GeSi3 (space group P3m1), +2% biaxial strain in the (10-10) plane, other dimensions held; Tersoff (force field); lowest optical phonon at the zone centre (negative if imaginary) 145.1 cm⁻¹
RuCuAl<sub>4</sub> (space group #97); PET-OMat-S (machine-learned potential); lowest optical phonon at the zone centre (negative if imaginary) 101.5 cm⁻¹
Ge<sub>3</sub>Si<sub>5</sub> (space group #25), +3% isotropic strain within the (001) plane; Tersoff (force field); lowest optical phonon at the zone centre (negative if imaginary) 122.3 cm⁻¹
magnesium zirconium trioxide (MgZrO<sub>3</sub>) (space group #38); SevenNet-l3i5 (machine-learned potential); lowest optical phonon at the zone centre (negative if imaginary) -137.6 cm⁻¹
Zn<sub>6</sub>SeS<sub>2</sub>Te<sub>3</sub> (space group #157), +1.6% isotropic strain within the (0001) plane; PET-OMat-S (machine-learned potential); lowest optical phonon at the zone centre (negative if imaginary) 46.30 cm⁻¹
In<sub>4</sub>AsN<sub>3</sub> (space group #215), +0.75% uniaxial strain parallel to [111]; GFN1-xTB (tight binding); lowest optical phonon at the zone centre (negative if imaginary) 47.66 cm⁻¹
GeSnO<sub>4</sub> (space group #14), +1.6% isotropic strain within the (001) plane; DFT (PBE); lowest optical phonon at the zone centre (negative if imaginary) 123.0 cm⁻¹
stannic selenide (SnSe<sub>2</sub>), two-dimensional structure; DFT (PBE); lowest optical phonon at the zone centre (negative if imaginary) 105.3 cm⁻¹
Cs2ZrI6 (space group Fm-3m); DFT (PBEsol); lowest optical phonon at the zone centre (negative if imaginary) 13.59 cm⁻¹; mean electronic relative permittivity 4.773; long-wavelength refractive index (mean over directions) 2.185; birefringence (extraordinary less ordinary index) 0.000
Al<sub>3</sub>Sb (space group #139); PET-OMat-S (machine-learned potential); lowest optical phonon at the zone centre (negative if imaginary) -61.78 cm⁻¹
Pt<sub>3</sub>S<sub>2</sub>Se<sub>4</sub> (space group #12), -0.8% isotropic strain within the (001) plane; PBE+D3(BJ); lowest optical phonon at the zone centre (negative if imaginary) 95.62 cm⁻¹
PbSn<sub>2</sub>SSe<sub>2</sub> (space group #164), -3.6% isotropic strain within the (11-20) plane; RPBE; lowest optical phonon at the zone centre (negative if imaginary) -38.45 cm⁻¹
YLuSe2F2 (space group R-3m); DFT (PBE); lowest optical phonon at the zone centre (negative if imaginary) 41.62 cm⁻¹; mean electronic relative permittivity 5.589
antifluorite dilithium telluride, +2.25% uniaxial strain parallel to [001]; PBEsol+D3(BJ); lowest optical phonon at the zone centre (negative if imaginary) 284.8 cm⁻¹
Ga<sub>2</sub>AlP<sub>3</sub> (space group #156); DFT (LDA); lowest optical phonon at the zone centre (negative if imaginary) 72.15 cm⁻¹
TeMoO<sub>6</sub> (space group #99), with the lattice vectors of WMoO<sub>6</sub>; SevenNet-l3i5 (machine-learned potential); lowest optical phonon at the zone centre (negative if imaginary) -119.0 cm⁻¹
CuCo<sub>2</sub>Ni (space group #166); PET-OMat-S (machine-learned potential); lowest optical phonon at the zone centre (negative if imaginary) 94.54 cm⁻¹
Al<sub>2</sub>NP (space group #160), +0.5% uniaxial strain parallel to [1-100]; DFT (LDA); lowest optical phonon at the zone centre (negative if imaginary) 153.2 cm⁻¹
ZnY<sub>6</sub>Ag (space group #187); SevenNet-l3i5 (machine-learned potential); lowest optical phonon at the zone centre (negative if imaginary) -79.59 cm⁻¹
SiO2 (space group P6222), -1.5% biaxial strain in the (10-10) plane; DFT (PBEsol); lowest optical phonon at the zone centre (negative if imaginary) -91.39 cm⁻¹
platinum(IV) selenide (PtSe<sub>2</sub>), two-dimensional structure, both in-plane lattice constants changed by +0.75%; DFT (PBEsol); lowest optical phonon at the zone centre (negative if imaginary) 177.9 cm⁻¹
MgCdIn<sub>4</sub>O<sub>8</sub> (space group #216); DFT (PBEsol); lowest optical phonon at the zone centre (negative if imaginary) 80.62 cm⁻¹; mean electronic relative permittivity 4.467; long-wavelength refractive index (mean over directions) 2.114; birefringence (extraordinary less ordinary index) 0.000
CaSnZr2O6 (space group P4/mmm); DFT (r2SCAN); lowest optical phonon at the zone centre (negative if imaginary) -186.8 cm⁻¹
In<sub>2</sub>Ga<sub>3</sub>AlSb<sub>6</sub> (space group #25); PET-MAD-S 1.6 (machine-learned potential); lowest optical phonon at the zone centre (negative if imaginary) 37.68 cm⁻¹